Simulation summary

tetragonal Lu$_2$Pd$_2$Sn (P4/mbm, #127), (211) surface plane by r²SCAN -> WF 3.78 eV
Zr5Sn3P (P63/mcm), (10-11) surface by r²SCAN -> WF 3.74 eV
monoclinic CoGe$_2$Hf$_2$ (C2/m, #12), (20$\bar{1}$) surface plane, spin polarization neglected by r²SCAN -> WF 3.48 eV
Mn5Si3-type Si$_3$Zr$_5$ (P6$_3$/mcm, #193), (0001) surface plane by r2SCAN+rVV10 -> WF 3.33 eV
Zr6ON5 (C2/m), (131) surface by r²SCAN -> WF 2.11 eV
Zr5N2 (C2/c), (100) surface by r2SCAN+rVV10 -> WF 3.11 eV
orthorhombic CuPt$_2$Zr (Pmmn, #59), (100) surface plane by r²SCAN -> WF 4.40 eV
monoclinic As$_2$SSc$_6$ (C2/m, #12), (101) surface plane by r²SCAN -> WF 2.97 eV